CrCs3F6 [C2/m] was studied in r2SCAN+U, where its total magnetic moment per atom equals 0.30 Bohr magnetons per atom. FeS [Cmme] was studied in r2SCAN+rVV10, where its total magnetic moment per atom equals 0.00 Bohr magnetons per atom. Pt6Ni5V [Cmmm] was studied in DFT (r2SCAN), where its total magnetic moment per atom equals 0.37 Bohr magnetons per atom. Within DFT (r2SCAN), Mn4ZrMg [F-43m] is found to have a total magnetic moment per atom of 0.00 Bohr magnetons per atom. Within DFT (r2SCAN), Mn3Ag2S6 [C2/m] is found to have a total magnetic moment per atom of 1.00 Bohr magnetons per atom. Within DFT (r2SCAN), HfTi [Cmcm] is found to have a total magnetic moment per atom of 0.09 Bohr magnetons per atom. Within DFT (r2SCAN), RbMo2PoO8 [C2/c] is found to have a total magnetic moment per atom of 0.08 Bohr magnetons per atom. Ba2PbIrO6 [C2/m] was studied in DFT (r2SCAN), where its total magnetic moment per atom equals 0.00 Bohr magnetons per atom.